Simulation summary

PdSb (palladium antimonide) (Pm-3m, No. 221); r2SCAN, for the best-conducting or the mean polarisation; lowest plasmon energy (best-conducting or mean polarization) 16.01 eV
Li2CN2 (lithium cyanamide) (I4/mmm, No. 139); DFT (r2SCAN); formation enthalpy -0.77 eV atom⁻¹
SrCdO2 (R-3m, No. 166); DD-RSH-CAM with spin-orbit coupling; calculated smallest vertical gap relative to the band gap E_g, both from DD-RSH-CAM 0.46 eV
CaCuAs (P6_3/mmc, No. 194); DFT (r2SCAN); m_e* 0.77 mₑ